DFT results

intermetallic MnFe$_{2}$Pt$_{2}$Ni(1 1 0) (No. 123), 3.8 Å thick film
functional: DFT-r2SCAN
remark: not the ground state
electronic density of states near the Fermi level (within about 0.2 eV): 0.669 states/eV per atom
spin polarization near E$_{F}$: -50.43 %
maximum atom-resolved spin moment: 4.183 Bohr magnetons

intermetallic Sc$_{3}$Zn$_{4}$Al$_{2}$(0 0 1) (No. 12), 7.3 Å thick film
functional: DFT-HSE06
remark: doubtful: it includes the strain energy of another functional's geometry
surface formation energy: 1.29 J/m2

CrZn6 (I4/mmm), In substituting for Zn (site 1 of 2), 1 in 24
functional: SCAN+rVV10
remark: doubtful: it includes the strain energy of another functional's geometry
substitution energy: 0.25 eV

intermetallic CsSnBi(11$\bar{2}$0) (No. 186), 9.2 Å thick film
functional: DFT-r2SCAN
ionisation energy: 3.39 eV